Computed values

| Formula | Space group | Case | Theory | Remark | Result |
|---|---|---|---|---|---|
| B-type Lu₂O₃ | - | hydrogen interstitial (Hᵢ) | r2SCAN meta-GGA | - | Eb of one added H atom -2.37 eV; V(host + one H atom) − V(host) 1.6 Å^3; change in the cell's net magnetic moment due to a single hydrogen interstitial 1 μ_B |
| Li₃Ca₉Nd₃Mg₃₄Zn₉ | R3m | hydrogen interstitial (Hᵢ) | r2SCAN meta-GGA | 4f moments left out | Eb of one added H atom 1.07 eV; V(host + one H atom) − V(host) -0.8 Å^3; change in the cell's net magnetic moment due to a single hydrogen interstitial -1.23 μ_B |
| Ta3CrC4 | Pm-3m | interstitial H | DFT (PBEsol) | - | Eb of one added H atom -1.51 eV; V(host + one H atom) − V(host) 2.9 Å^3; change in the cell's net magnetic moment due to a single hydrogen interstitial -0.02 μ_B |
| hexagonal Mg₂Ni | P6₂22 | hydrogen interstitial (Hᵢ) | r2SCAN meta-GGA | - | Eb of one added H atom 0.38 eV; V(host + one H atom) − V(host) 4.6 Å^3; change in the cell's net magnetic moment due to a single hydrogen interstitial 0.00 μ_B |
| NiGaSi | F-43m | hydrogen interstitial (Hᵢ) | r2SCAN meta-GGA | in a cell of 12 atoms, sensitive to the k-mesh | Eb of one added H atom -0.98 eV |
| Tc2AlGe3 | Amm2 | interstitial H | r2SCAN meta-GGA | - | Eb of one added H atom -1.32 eV; V(host + one H atom) − V(host) 4.6 Å^3; change in the cell's net magnetic moment due to a single hydrogen interstitial 0.00 μ_B |
| AlTi₇N₈ | Fm-3m | hydrogen interstitial (Hᵢ) | r2SCAN meta-GGA | - | Eb of one added H atom -2.23 eV; V(host + one H atom) − V(host) 3.0 Å^3; change in the cell's net magnetic moment due to a single hydrogen interstitial 0.00 μ_B |
| LaNiIn₄ | Cmcm | hydrogen interstitial (Hᵢ) | r2SCAN meta-GGA | - | Eb of one added H atom -0.14 eV; V(host + one H atom) − V(host) 3.3 Å^3; change in the cell's net magnetic moment due to a single hydrogen interstitial 0.00 μ_B |
| Zr₂Co₃Ir | R-3m | hydrogen interstitial (Hᵢ) | r2SCAN meta-GGA | - | Eb of one added H atom -0.01 eV; V(host + one H atom) − V(host) 2.4 Å^3; change in the cell's net magnetic moment due to a single hydrogen interstitial -0.17 μ_B; total moment difference M_tot(host) − M_tot(host + one H atom) 0.17 μ_B |
| Lu4BiSb3 | Pm-3m | interstitial H | r²SCAN+rVV10 | - | Eb of one added H atom -0.96 eV; V(host + one H atom) − V(host) -1.2 Å^3; change in the cell's net magnetic moment due to a single hydrogen interstitial 0.00 μ_B |
| MgHf2TaN4 | P4/mmm | interstitial H | r2SCAN meta-GGA | - | Eb of one added H atom -1.72 eV; V(host + one H atom) − V(host) 3.4 Å^3; change in the cell's net magnetic moment due to a single hydrogen interstitial 0.00 μ_B |
| Fe₄Pd₇Ga | Pmmm | hydrogen interstitial (Hᵢ) | r2SCAN meta-GGA | - | Eb of one added H atom -0.17 eV; V(host + one H atom) − V(host) 3.2 Å^3; change in the cell's net magnetic moment due to a single hydrogen interstitial 0.01 μ_B; total moment difference M_tot(host) − M_tot(host + one H atom) -0.01 μ_B |
| K₃Co₁₂Ge₂As₃₄ | C2/m | hydrogen interstitial (Hᵢ) | r2SCAN meta-GGA | - | Eb of one added H atom -0.98 eV; V(host + one H atom) − V(host) 6.1 Å^3; change in the cell's net magnetic moment due to a single hydrogen interstitial 1.28 μ_B |
| Cd2ZnBeTe4 | I-4 | interstitial H | r2SCAN meta-GGA | may include the filling of a band | Eb of one added H atom -1.87 eV |
| Ca6Cu23 | Fm-3m | interstitial H | r2SCAN meta-GGA | - | Eb of one added H atom 1.08 eV; V(host + one H atom) − V(host) -4.8 Å^3; change in the cell's net magnetic moment due to a single hydrogen interstitial 0.00 μ_B |
| Sc₂Pt | Pnma | hydrogen interstitial (Hᵢ) | r2SCAN meta-GGA | - | Eb of one added H atom 0.48 eV; V(host + one H atom) − V(host) 0.9 Å^3; change in the cell's net magnetic moment due to a single hydrogen interstitial 0.00 μ_B |